DFT results

GeSiO$_{4}$ [Fmmm]
functional: revPBE
remark: doubtful
reciprocal of the direction-averaged inverse hole effective mass: 1.602 m_0

CdP [Pbca], on the lattice of CdAs
functional: DFT-PBE
remark: doubtful: the gap is so narrow that the bands may be inverted
reciprocal of the direction-averaged inverse hole effective mass: 0.321 m_0

PbMgSeTe [P3m1]
functional: revTPSS
reciprocal of the direction-averaged inverse hole effective mass: 0.481 m_0

CdV$_{2}$O$_{6}$ [C2/m]
functional: PBEsol+U
remark: doubtful
reciprocal of the direction-averaged inverse hole effective mass: 3.772 m_0

Ca$_{5}$ZnO$_{6}$ [P-6m2], +3% biaxial strain in the (0001) plane, other dimensions held
functional: DFT-PBE
reciprocal of the direction-averaged inverse hole effective mass: 3.660 m_0
strain energy: 14.65 meV per atom
⟨σ$_{∥}$⟩ (tension positive): 4.753 GPa

LiF
functional: DFT-PBEsol
remark: doubtful
reciprocal of the direction-averaged inverse hole effective mass: 2.277 m_0

WMo$_{3}$O$_{12}$ [Pm], +1.5% shear strain between [010] and [100]
functional: rev-vdW-DF2
reciprocal of the direction-averaged inverse hole effective mass: 1.802 m_0
strain energy: 0.624 meV per atom
shear stress τ: 1.034 GPa

Hf$_{3}$ZrO$_{8}$ [Amm2], -1.6% uniaxial strain along [100]
functional: optB88-vdW
reciprocal of the direction-averaged inverse hole effective mass: 1.234 m_0
strain energy: 2.046 meV per atom
uniaxial tensile stress (negative in compression): -3.760 GPa